DFT (PBEsol) gives Ta2W3 (space group C2/m) an average distance from the Ta site to its 14 nearest neighbors of 2.963 Å.